DFT results

Aluminum-site cobalt (Co(Al)) (next to 6 Al and 8 Ru) in tetragonal Al3Ru2 [I4/mmm] (substituted fraction x = 1/15) was studied in r²SCAN+rVV10, where its density of states within about 0.4 eV of the Fermi level equals 0.286 states/eV per atom, its spin polarisation near the Fermi level equals -0.01 %, its net spin moment of the cell equals 2.743 μB and its largest spin moment on one atom equals 2.271 μB.
Within r²SCAN+SOC, a neutral silver antisite on the gold site (Ag(Au)) (next to 8 Ag and 4 Au) in tetragonal Ag2Au3 [I4/mmm] (25-atom supercell) is found to have a density of states within about 0.4 eV of the Fermi level of 0.244 states/eV per atom.